DFT results

r2SCAN predicts that Ni₅Pt₃ [P4/mmm] has a mass per unit volume of 14.54 g cm⁻³, an energy above the convex hull of competing phases of 17 meV per atom, a cohesive energy of 5.13 eV per atom and a density of states at the Fermi level of 1.22 per eV per atom.
r2SCAN+U gives olivine-type Al₂BeO₄ a mass per unit volume of 3.71 g cm⁻³. In experiments on it, the density is 3.72 g/cm³ (olivine, 298 K, X-ray).